1. K3Pb2NpS6 [C2/m]: r2SCAN+rVV10 field gradient Vzz (Pb) -1.35 ×10²¹ V/m², field gradient's asymmetry (Pb) 0.89
2. BaAuCrTe3 [P2_1/m]: r2SCAN+rVV10 quadrupole coupling size (Cr) 3.60 MHz, highest NQR line (Cr) 1.90 MHz
3. Sr3Sc2Bi4 [C2/m]: r2SCAN+rVV10 volume 35 Å³/atom
4. FeNi14Si [P4/mmm]: r²SCAN electrons per atom (filled shells, Fe 3d) 6.6, band centre from the Fermi level (filled shells, Fe 3d) -3.60 eV, electrons per atom (filled shells, Ni 3d) 8.8, band centre from the Fermi level (filled shells, Ni 3d) -2.33 eV, electrons per atom (filled shells, Si 3p) 3.2, band centre from the Fermi level (filled shells, Si 3p) -5.17 eV